We ran HSE06 on Sr6Co(CN2)2N3 in P21212 and found that its calculated least direct gap is 2.33 eV. We ran r2SCAN+rVV10 on KTaBr6 in F-43m, cubic and found that its calculated least direct gap is 2.03 eV and its calculated band gap with spin-orbit coupling is 1.84 eV.